Relaxed structures from a DFT study of interstitial Li at the As core of the perfect 60° dislocation in GaAs (F-43m)

They can include metastable forms and reference structures, such as a clean host or a free molecule. Learned potentials proposed many of the starting structures, and made any amorphous part.

The defect in the dipole's cell (As288Ga288Li, net moment 1 μB), relaxed in r2SCAN:
577
Lattice="18.9511 -19.7375 -0.8986 22.6495 19.7375 0.508 0 0 16.0337" pbc="T T T"
As 24.821 -0.431 -0.227
As 23.016 -3.707 0.01
Ga 18.335 -2.876 -0.005
Ga 25.323 -2.868 0.012
Ga 23.182 -6.17 0.14
As 16.093 -3.749 0.078
As 20.645 -16.857 0.207
Ga 23.021 -16.021 0.206
As 23.189 -13.556 0.235
As 25.607 -10.273 0.231
Ga 20.928 -9.451 0.22
As 20.874 -6.99 0.16
As 27.959 -6.918 0.207
Ga 16.267 -6.194 0.217
As 30.341 -3.434 0.185
Ga 16.123 -16.036 0.265
As 16.277 -13.582 0.323
Ga 25.551 -12.762 0.254
Ga 18.579 -12.739 0.263
As 18.624 -10.283 0.263
Ga 27.953 -9.435 0.274
Ga 30.301 -5.985 0.278
Ga 14.066 -9.484 0.377
As 14.009 -7.056 0.377
As 11.784 -10.292 0.508
Ga 11.643 -3.063 0.477
Ga 32.879 -2.737 0.496
As 11.174 -0.634 0.497
Ga 9.468 -6.38 0.624
As 7.157 -7.052 0.725
As 40.432 -0.435 0.66
As 33.514 -0.317 0.728
Ga 35.92 0.443 0.683
As 9.458 -3.993 0.752
As 36.465 2.867 0.834
Ga 5.174 -2.854 0.872
Ga 1.198 0.445 1.046
Ga 32.137 3.964 1.009
Ga 34.443 7.037 0.959
As 5.711 -0.436 1.069
Ga 8.125 0.345 1.086
As 8.821 2.752 1.143
As 32.13 6.355 1.062
As 29.9 3.112 1.157
Ga 27.562 7.076 1.248
Ga 29.812 10.276 1.165
Ga 11.353 3.481 1.304
As 11.314 6.02 1.265
Ga 13.655 6.935 1.341
As 13.659 9.452 1.283
As 27.521 9.497 1.262
Ga 25.332 13.592 1.341
Ga 25.45 3.742 1.415
As 18.412 6.16 1.416
As 25.314 6.188 1.357
Ga 20.718 6.988 1.41
As 20.673 9.448 1.381
Ga 16.005 10.277 1.355
Ga 22.976 10.284 1.354
As 23.029 12.741 1.382
As 16.065 12.763 1.358
Ga 18.425 13.56 1.399
As 25.507 16.044 1.417
As 16.266 2.85 1.482
As 23.214 2.862 1.51
Ga 18.57 3.698 1.504
As 18.624 16.023 1.458
Ga 20.996 16.866 1.466
As 14.477 -0.521 1.618
Ga 16.71 0.41 1.689
Ga 23.619 0.422 1.734
As 21.36 -0.438 1.751
As 28.275 -0.356 1.776
As 19.518 -3.714 2.02
Ga 21.796 -2.879 1.983
Ga 30.278 0.892 2.047
As 26.606 -3.654 2.059
Ga 14.951 -2.933 2.075
Ga 28.954 -2.766 2.121
Ga 19.535 -16.021 2.219
Ga 22.038 -12.732 2.239
As 22.093 -10.267 2.226
Ga 24.423 -9.451 2.225
As 17.419 -7.011 2.222
As 24.39 -6.976 2.16
Ga 19.699 -6.17 2.155
Ga 26.717 -6.133 2.186
As 17.203 -16.884 2.254
As 19.71 -13.562 2.259
Ga 15.18 -12.733 2.34
As 29.118 -10.31 2.3
Ga 17.483 -9.46 2.271
As 31.477 -6.883 2.313
As 15.199 -10.295 2.366
Ga 12.874 -6.289 2.41
As 12.779 -3.873 2.42
Ga 10.638 -9.529 2.537
Ga 33.855 -6.118 2.457
As 34.019 -3.637 2.506
As 10.613 -7.129 2.597
Ga 36.453 -2.862 2.569
As 36.979 -0.432 2.677
Ga 39.355 0.42 2.673
Ga 6.069 -6.209 2.755
Ga 8.448 -3.092 2.802
Ga 32.573 0.722 2.774
As 6.151 -3.777 2.855
Ga 35.462 3.783 2.859
As 35.54 6.208 2.941
As 2.274 -0.412 3.042
As 33.171 3.081 2.981
As 9.039 -0.727 3.107
Ga 4.647 0.443 3.074
As 5.202 2.868 3.106
Ga 7.645 3.628 3.143
Ga 30.995 7.111 3.09
As 30.964 9.515 3.146
Ga 28.765 3.905 3.177
As 7.758 6.117 3.165
As 28.716 6.314 3.235
Ga 10.135 6.904 3.247
As 12.674 2.72 3.334
Ga 12.488 10.328 3.267
Ga 26.393 10.307 3.282
As 26.422 12.743 3.329
As 26.6 2.914 3.425
Ga 14.996 3.649 3.443
As 14.882 6.13 3.367
As 21.886 6.162 3.418
Ga 17.211 6.973 3.407
Ga 24.165 7.008 3.365
As 17.182 9.448 3.368
As 24.113 9.458 3.351
Ga 19.511 10.267 3.385
As 19.573 12.732 3.4
Ga 21.901 13.567 3.396
Ga 24.433 16.893 3.437
Ga 13.149 0.258 3.485
As 19.773 2.862 3.531
Ga 22.048 3.707 3.5
As 22.1 16.025 3.459
As 17.911 -0.44 3.734
Ga 20.171 0.417 3.722
Ga 27.047 0.496 3.729
As 24.822 -0.43 3.78
As 23.016 -3.707 4.016
Ga 18.348 -2.877 4.008
Ga 25.324 -2.868 4.019
Ga 23.182 -6.17 4.148
As 16.111 -3.751 4.098
As 20.644 -16.857 4.215
Ga 23.02 -16.021 4.214
As 23.188 -13.556 4.244
As 25.606 -10.272 4.24
Ga 20.928 -9.451 4.228
As 20.875 -6.99 4.167
As 27.958 -6.917 4.216
Ga 16.272 -6.195 4.229
As 30.341 -3.433 4.194
Ga 16.124 -16.038 4.271
As 16.278 -13.584 4.327
Ga 25.55 -12.762 4.263
Ga 18.58 -12.74 4.271
As 18.624 -10.284 4.27
Ga 27.951 -9.433 4.284
Ga 30.301 -5.984 4.288
Ga 14.071 -9.493 4.389
As 14.019 -7.07 4.394
Ga 11.64 -3.02 4.422
As 11.131 -0.65 4.405
As 11.786 -10.294 4.517
Ga 32.879 -2.737 4.505
Ga 9.47 -6.377 4.627
As 7.159 -7.052 4.732
As 40.431 -0.435 4.668
As 33.514 -0.317 4.737
Ga 35.921 0.442 4.692
As 9.47 -3.994 4.751
As 36.465 2.866 4.842
Ga 5.16 -2.854 4.884
Ga 32.136 3.964 5.017
Ga 34.443 7.036 4.967
As 5.701 -0.438 5.081
Ga 8.116 0.343 5.08
Ga 1.197 0.445 5.052
As 8.818 2.748 5.149
As 32.13 6.355 5.07
As 29.9 3.111 5.165
Ga 29.812 10.276 5.173
Ga 11.353 3.464 5.294
As 11.315 6.01 5.269
Ga 13.652 6.932 5.347
Ga 27.562 7.076 5.256
As 13.658 9.45 5.29
As 27.521 9.496 5.27
Ga 25.451 3.743 5.424
As 18.409 6.156 5.424
As 25.315 6.188 5.365
Ga 20.715 6.985 5.418
As 20.671 9.446 5.389
Ga 16.003 10.276 5.363
Ga 22.974 10.282 5.363
As 23.026 12.739 5.39
As 16.065 12.762 5.366
Ga 18.424 13.559 5.407
Ga 25.327 13.59 5.35
As 25.498 16.043 5.428
As 16.259 2.842 5.485
As 23.215 2.862 5.519
Ga 18.563 3.692 5.51
As 18.624 16.022 5.466
Ga 20.995 16.866 5.473
As 14.452 -0.536 5.578
Ga 16.683 0.397 5.687
Ga 23.626 0.423 5.745
As 21.371 -0.438 5.763
As 28.272 -0.356 5.785
As 19.529 -3.716 6.031
Ga 21.804 -2.879 5.994
As 26.604 -3.654 6.068
Ga 14.936 -2.927 6.08
Ga 28.952 -2.765 6.129
Ga 30.276 0.892 6.055
Ga 19.535 -16.021 6.229
Ga 22.037 -12.731 6.248
As 22.091 -10.266 6.236
Ga 24.422 -9.45 6.234
As 17.426 -7.014 6.232
As 24.388 -6.975 6.169
Ga 19.704 -6.171 6.164
Ga 26.716 -6.132 6.196
As 17.202 -16.882 6.264
As 19.709 -13.562 6.269
Ga 15.183 -12.743 6.347
As 29.118 -10.314 6.307
Ga 17.486 -9.462 6.28
As 31.477 -6.884 6.322
As 15.206 -10.311 6.372
Ga 12.869 -6.278 6.409
As 12.757 -3.863 6.387
Ga 10.638 -9.53 6.544
Ga 33.855 -6.119 6.466
As 34.02 -3.637 6.515
As 10.613 -7.13 6.601
Ga 36.454 -2.862 6.578
As 36.981 -0.432 6.686
Ga 39.357 0.421 6.683
Ga 6.069 -6.21 6.76
Ga 8.451 -3.096 6.793
Ga 32.572 0.721 6.782
As 6.152 -3.778 6.859
Ga 35.462 3.781 6.867
As 35.54 6.205 6.949
As 33.171 3.079 6.989
As 9.043 -0.73 7.09
As 2.265 -0.413 7.052
Ga 4.636 0.442 7.08
As 5.2 2.866 7.114
Ga 7.644 3.626 7.147
Ga 30.994 7.11 7.098
Ga 28.764 3.904 7.185
As 7.758 6.115 7.173
As 28.716 6.313 7.243
As 30.964 9.513 7.153
As 12.672 2.712 7.331
Ga 10.136 6.898 7.25
Ga 12.488 10.326 7.274
Ga 26.392 10.306 7.29
As 26.422 12.742 7.337
Ga 13.141 0.246 7.45
As 26.6 2.913 7.433
Ga 14.993 3.645 7.445
As 14.88 6.127 7.373
As 21.885 6.161 7.426
Ga 17.209 6.971 7.414
Ga 24.164 7.007 7.373
As 17.181 9.446 7.375
As 24.112 9.456 7.359
Ga 19.509 10.266 7.393
As 19.571 12.73 7.409
Ga 21.898 13.566 7.404
Ga 24.424 16.892 7.446
As 19.771 2.861 7.537
Ga 22.046 3.706 7.507
As 22.093 16.024 7.468
As 17.911 -0.443 7.729
Ga 20.169 0.415 7.726
Ga 27.046 0.496 7.74
As 24.821 -0.43 7.793
As 23.017 -3.706 8.029
Ga 18.347 -2.878 8.01
Ga 25.324 -2.868 8.03
As 16.112 -3.754 8.094
As 20.644 -16.857 8.225
Ga 23.02 -16.022 8.222
As 25.606 -10.274 8.248
Ga 20.927 -9.45 8.238
As 20.874 -6.989 8.179
As 27.958 -6.919 8.224
Ga 16.273 -6.197 8.235
Ga 23.182 -6.169 8.158
As 30.341 -3.434 8.202
Ga 16.124 -16.037 8.283
As 16.277 -13.582 8.342
As 23.188 -13.556 8.252
Ga 25.551 -12.763 8.271
Ga 18.578 -12.739 8.281
As 18.623 -10.282 8.282
Ga 27.952 -9.436 8.292
Ga 30.301 -5.986 8.295
Ga 14.075 -9.507 8.388
As 14.026 -7.089 8.378
Ga 11.639 -3.022 8.394
As 11.13 -0.649 8.395
As 11.786 -10.298 8.523
Ga 32.879 -2.737 8.513
Ga 9.469 -6.378 8.629
As 7.157 -7.054 8.738
As 9.47 -3.994 8.749
As 40.432 -0.435 8.679
As 33.514 -0.317 8.745
Ga 35.92 0.442 8.7
Ga 5.155 -2.857 8.884
As 36.465 2.867 8.852
Ga 32.136 3.962 9.025
Ga 34.442 7.033 8.975
As 5.695 -0.441 9.084
Ga 8.109 0.337 9.055
Ga 1.198 0.445 9.065
As 32.13 6.353 9.078
As 8.816 2.741 9.154
As 29.899 3.11 9.173
Ga 29.811 10.274 9.179
Ga 11.348 3.46 9.287
As 11.314 6.006 9.275
Ga 27.561 7.075 9.264
As 13.658 9.448 9.298
As 27.519 9.495 9.277
Ga 25.449 3.741 9.432
As 18.408 6.155 9.431
As 25.313 6.187 9.374
Ga 13.652 6.929 9.352
Ga 20.714 6.984 9.426
As 20.669 9.445 9.397
Ga 16.003 10.274 9.371
Ga 22.973 10.281 9.371
As 23.024 12.738 9.398
As 16.065 12.761 9.375
Ga 18.424 13.559 9.417
Ga 25.325 13.589 9.356
As 25.493 16.041 9.434
As 16.258 2.839 9.489
As 23.212 2.861 9.527
Ga 18.562 3.691 9.516
As 18.624 16.022 9.476
Ga 20.996 16.866 9.485
As 14.466 -0.538 9.561
Ga 16.693 0.394 9.682
As 21.358 -0.438 9.775
As 28.274 -0.357 9.794
Ga 23.617 0.421 9.756
As 19.519 -3.713 10.042
Ga 21.797 -2.879 10.004
As 26.606 -3.655 10.077
Ga 14.957 -2.921 10.079
Ga 28.953 -2.767 10.138
Ga 30.277 0.891 10.064
Ga 19.535 -16.021 10.237
As 22.092 -10.266 10.244
Ga 24.423 -9.451 10.242
As 17.418 -7.009 10.245
As 24.389 -6.976 10.178
Ga 19.699 -6.169 10.176
Ga 26.717 -6.133 10.204
As 17.202 -16.883 10.273
As 19.709 -13.562 10.277
Ga 22.037 -12.731 10.257
As 29.119 -10.317 10.315
Ga 17.482 -9.458 10.292
As 31.477 -6.885 10.33
As 12.797 -3.923 10.315
Ga 15.18 -12.734 10.361
As 15.199 -10.298 10.388
Ga 12.881 -6.329 10.395
Ga 10.635 -9.535 10.55
Ga 33.855 -6.119 10.474
As 34.02 -3.637 10.523
As 10.611 -7.136 10.603
Ga 36.453 -2.862 10.587
As 36.979 -0.432 10.695
Ga 39.355 0.421 10.692
Ga 6.06 -6.221 10.765
Ga 8.425 -3.13 10.785
Ga 32.573 0.722 10.791
As 6.128 -3.79 10.865
Ga 35.462 3.782 10.876
As 33.171 3.08 10.998
As 35.539 6.207 10.958
As 8.953 -0.747 11.1
As 2.275 -0.413 11.063
Ga 4.649 0.441 11.093
As 5.202 2.867 11.123
Ga 30.993 7.108 11.106
Ga 7.645 3.623 11.151
Ga 28.764 3.903 11.193
As 7.759 6.112 11.181
As 30.961 9.51 11.16
As 12.672 2.733 11.339
As 28.714 6.311 11.251
Ga 10.138 6.893 11.258
Ga 12.488 10.325 11.282
Ga 26.389 10.301 11.297
As 26.415 12.736 11.344
Ga 13.194 0.299 11.426
As 26.599 2.912 11.441
As 14.882 6.129 11.381
As 21.883 6.159 11.435
Ga 17.212 6.971 11.422
Ga 24.162 7.005 11.382
As 17.182 9.446 11.384
As 24.11 9.454 11.367
Ga 19.511 10.266 11.402
As 19.573 12.73 11.418
Ga 21.9 13.566 11.413
As 19.768 2.86 11.546
Ga 15.002 3.65 11.452
Ga 22.044 3.703 11.516
As 22.099 16.024 11.478
Ga 24.431 16.892 11.458
As 17.886 -0.443 11.746
Ga 20.154 0.414 11.741
Ga 27.046 0.495 11.747
As 24.821 -0.431 11.8
As 23.015 -3.707 12.036
Ga 18.338 -2.875 12.025
Ga 25.323 -2.868 12.038
As 16.095 -3.742 12.113
As 11.144 -0.724 12.121
As 20.645 -16.857 12.233
Ga 23.021 -16.021 12.231
Ga 20.927 -9.451 12.246
As 20.874 -6.99 12.187
As 27.958 -6.919 12.232
Ga 16.266 -6.189 12.249
Ga 23.182 -6.17 12.166
As 30.341 -3.435 12.21
Ga 16.123 -16.037 12.291
As 16.277 -13.582 12.349
As 23.188 -13.556 12.26
Ga 25.551 -12.763 12.278
Ga 18.579 -12.739 12.289
As 18.623 -10.283 12.289
As 25.607 -10.274 12.256
Ga 27.953 -9.436 12.299
Ga 30.301 -5.986 12.304
Ga 11.639 -3.133 12.265
Ga 14.068 -9.489 12.409
As 14.011 -7.062 12.408
As 11.784 -10.293 12.533
Ga 32.879 -2.737 12.522
Ga 9.463 -6.39 12.633
As 7.152 -7.058 12.744
As 9.457 -4.003 12.746
As 40.432 -0.435 12.686
Ga 35.92 0.442 12.709
As 33.514 -0.317 12.754
Ga 5.167 -2.854 12.902
As 36.465 2.867 12.86
Ga 32.136 3.964 13.034
Ga 34.443 7.036 12.984
As 5.715 -0.437 13.101
Ga 8.139 0.348 13.114
Ga 1.198 0.445 13.072
As 32.13 6.354 13.087
As 8.822 2.751 13.165
As 29.899 3.111 13.182
Ga 29.81 10.27 13.187
Ga 11.353 3.458 13.309
As 11.318 6.005 13.287
Ga 27.561 7.074 13.273
As 13.659 9.449 13.307
As 27.518 9.494 13.286
Ga 25.45 3.741 13.44
As 18.407 6.153 13.441
As 25.313 6.186 13.382
Ga 13.655 6.932 13.362
Ga 20.714 6.983 13.434
As 20.67 9.444 13.406
Ga 16.004 10.276 13.38
Ga 22.974 10.281 13.38
As 23.027 12.739 13.408
As 16.065 12.762 13.383
Ga 18.425 13.559 13.425
Ga 25.329 13.59 13.367
As 25.503 16.043 13.447
As 16.253 2.841 13.503
As 23.213 2.861 13.535
Ga 18.562 3.688 13.526
As 18.624 16.022 13.484
Ga 20.996 16.866 13.492
As 14.387 -0.512 13.618
Ga 16.662 0.394 13.703
As 21.362 -0.439 13.779
As 28.274 -0.357 13.802
Ga 23.62 0.422 13.761
As 19.519 -3.714 14.049
Ga 21.797 -2.879 14.011
As 26.606 -3.655 14.085
Ga 14.921 -2.921 14.095
Ga 28.953 -2.766 14.146
Ga 30.277 0.892 14.072
Ga 19.535 -16.02 14.245
Ga 24.423 -9.451 14.25
As 17.42 -7.01 14.249
As 24.389 -6.976 14.185
Ga 19.7 -6.169 14.182
Ga 26.717 -6.133 14.212
As 17.202 -16.882 14.281
As 19.709 -13.562 14.285
Ga 22.038 -12.731 14.265
As 22.093 -10.266 14.252
As 29.119 -10.314 14.323
Ga 17.483 -9.46 14.298
As 31.478 -6.884 14.338
Li 11.772 -1.439 14.301
Ga 15.18 -12.735 14.368
As 15.2 -10.299 14.396
Ga 12.847 -6.293 14.426
As 12.724 -3.858 14.38
Ga 33.855 -6.119 14.482
As 34.02 -3.637 14.531
Ga 10.635 -9.535 14.56
As 10.594 -7.132 14.618
Ga 36.454 -2.862 14.595
As 36.98 -0.432 14.703
Ga 39.356 0.421 14.699
Ga 6.077 -6.207 14.776
Ga 8.476 -3.091 14.813
Ga 32.573 0.722 14.8
As 6.172 -3.771 14.874
Ga 35.461 3.783 14.885
As 33.171 3.081 15.006
As 35.539 6.207 14.966
As 9.075 -0.718 15.141
As 2.273 -0.412 15.07
Ga 4.646 0.443 15.099
As 5.203 2.868 15.131
Ga 30.994 7.109 15.115
Ga 7.647 3.626 15.168
Ga 28.764 3.904 15.202
As 7.759 6.115 15.189
As 30.96 9.512 15.17
As 28.715 6.312 15.26
Ga 10.137 6.898 15.268
Ga 12.489 10.326 15.291
Ga 26.395 10.308 15.307
As 12.682 2.758 15.375
As 26.599 2.913 15.45
As 14.886 6.14 15.392
As 21.885 6.161 15.443
Ga 17.216 6.977 15.432
Ga 24.164 7.008 15.39
As 17.184 9.45 15.393
As 24.114 9.458 15.376
Ga 19.513 10.268 15.41
As 19.574 12.732 15.426
As 26.428 12.746 15.354
Ga 21.901 13.567 15.421
Ga 15.014 3.665 15.471
Ga 22.046 3.705 15.524
As 22.098 16.025 15.486
Ga 24.43 16.893 15.466
Ga 13.234 0.35 15.614
As 19.77 2.861 15.555
As 17.891 -0.441 15.75
Ga 20.158 0.415 15.74
Ga 27.046 0.496 15.755
